First-principles data

Formula, Case, Method, Remark, Energy barrier relative to the adsorbed reactants [eV], ETS relative to the separated reactants [eV], "Largest energy rise from any state to any later state along the reaction coordinate, including product desorption [eV]"
"hydroxylated α-cristobalite SiO2(101) (single silanols, 4.9 OH/nm²)", "reaction Zr-O-H* + InMe3 → Zr-O-InMe2* + CH4 (next cycle's ligand exchange; following O-H* + ZrCl4 → O-ZrCl3* + HCl and then O-ZrCl3* + H2O → O-ZrCl2(OH)* + HCl and then O-ZrCl2(OH)* + H2O → O-ZrCl(OH)2* + HCl and then O-ZrCl(OH)2* + H2O → O-Zr(OH)3* + HCl; the grafted Zr is bonded to one O and one OH of the surface), 1.63 nm² cell", RPBE//r2SCAN+rVV10, r2SCAN+rVV10 missed its lab check on barriers, 0.64, 0.80, 0.80